DFT results

## clean Si(111)-2×2 with adatoms, band of the bend of SiH bonded to three Si (2 modes per cell) at the reacting site after the step GeH4(g) → GeH3* + H* (at an adatom and the nearest rest atom (bare Si and bare Si)), simulation cell of 1.5 nm²
DFT (PBEsol) results
remark: not checked against measurements; the product may have lower forms
IR intensity per cell with the field normal to the surface: 0.0 km/mol